Computed values

Bi2K4Zn (C2221, No. 20), arsenic substitutional on bismuth (As_Bi), 1 out of 8 | HSE06 (remark: doubtful: it includes the strain energy of another functional's geometry) | substitution energy -0.18 eV
Ag4CaLaMg2 (R-3m, No. 166), neutral missing calcium atom (v_Ca), supercell size: 32 atoms | PBEsol | density of states within about 0.4 eV of the Fermi level 0.567 states/eV per atom
LaSiZn (I-4m2, No. 119), neutral missing zinc atom (v_Zn), 30-atom supercell, referenced to the pure elements | HSE06 (remark: doubtful: it includes the strain energy of another functional's geometry) | defect formation energy 1.42 eV
HfPt3Se8 (C2/m, No. 12), nanosheet, 2-layer slab | HSE06+D3 | theoretical band gap 1.12 eV
NbPtS2Se2 (Pm, No. 6) | r²SCAN+D3(BJ)+SOC (remark: doubtful: it includes the strain energy of another functional's geometry) | energy of formation -0.69 eV per atom
In5N2P3 (Cm), (010) surface, 3.9 Å film | HSE06 | theoretical band gap 2.46 eV
Li4MoO5 (P-1) | DD-PBE0 | theoretical widest gap near the Fermi level 4.961 eV | theoretical gap between filled and empty levels 4.961 eV
CaF2-type cobalt disilicide, rhodium substitutional on silicon (Rh_Si), 1 out of 16 | r2SCAN | lattice constant a 5.335 Å | mean distance from the doped site to its 4 nearest neighbours 2.332 Å | change in volume per atom 1.130 %